Computed values

At the revTPSS level, Ta$_3$W$_5$ in R32 (remark: doubtful: it includes the strain energy of another functional's geometry) shows an energy of mixing from W and Ta in the Pm-3n structure of -24.32 meV/atom.